Calculated properties

Pd₂V in Immm (+2% biaxial strain in the (010) plane, other dimensions held) was studied in r2SCAN, where its N(E) within ~0.2 eV of EF equals 0.861 states/eV per atom, its ⟨vF⟩ equals 3.876 10⁵ m/s, its total energy per atom referenced to zero strain equals 14.37 meV atom⁻¹ and its average in-plane normal stress (+ tensile, − compressive) equals 7.673 GPa.
GeSiC in I4̄m2 (+1.5% biaxial strain in the (001) plane) was studied in PBEsol, where its N(E) within ~0.2 eV of EF equals 0.214 states/eV per atom, its total energy per atom referenced to zero strain equals 3.200 meV atom⁻¹ and its average in-plane normal stress (+ tensile, − compressive) equals 2.149 GPa.
Within PBEsol, La3Ni4Ga2 in C2/m (+0.8% biaxial strain in the (100) plane) is found to have a N(E) within ~0.2 eV of EF of 0.779 states/eV per atom, a total energy per atom referenced to zero strain of 0.630 meV atom⁻¹ and an average in-plane normal stress (+ tensile, − compressive) of 0.817 GPa.
Within PBEsol, MgSc3Se in Cmmm is found to have a N(E) within ~0.2 eV of EF of 0.815 states/eV per atom.
Within LDA, HgSiSe in P3m1 is found to have a N(E) within ~0.2 eV of EF of 0.290 states/eV per atom and a ⟨vF⟩ of 8.154 10⁵ m/s.
Pt₅Re in P6̄2m was studied in AM05, where its N(E) within ~0.2 eV of EF equals 1.257 states/eV per atom.
CuLi₇ in Cmmm (+4.5% shear strain between [010] and [100]) was studied in HISS, where its N(E) within ~0.2 eV of EF equals 0.362 states/eV per atom, its total energy per atom referenced to zero strain equals 1.411 meV atom⁻¹ and its shear component of the stress tensor equals 0.506 GPa.
Within PBEsol, CsCl-type VMn is found to have a N(E) within ~0.2 eV of EF of 0.365 states/eV per atom, a ⟨vF⟩ of 5.032 10⁵ m/s, a Hill shear modulus of 128.3 GPa, a VRH-averaged elastic modulus E of 331.5 GPa, a second-order elastic constant C11 of 531.7 GPa and a second-order elastic constant C12 of 131.9 GPa.